Calculated properties

interstitial In near the interface of amorphous Al2O3 on amorphous InGaZn4O7, 1.6 Å into the amorphous InGaZn4O7 from interface 2, bonded to 5 O at charge +3, bonded to 4 O + 1 Zn at charge +1
functional: HSE06
remark: one site in one model; the defect moves or rebonds away from this site; this method missed its lab check
isotropic In-115 hyperfine coupling of the atom with the most spin (charge state +2): 4727.0 MHz

Zn_i near the amorphous SiO2/amorphous InGaZnO4 interface, model 2, 0.7 Å into the amorphous SiO2 from interface 1, bonded to 4 O at charge +2, bonded to 4 O at charge 0
functional: HSE06
remark: one site in one model; this method missed its lab check
isotropic In-115 hyperfine coupling of the atom with the most spin (charge state +1): 10044.4 MHz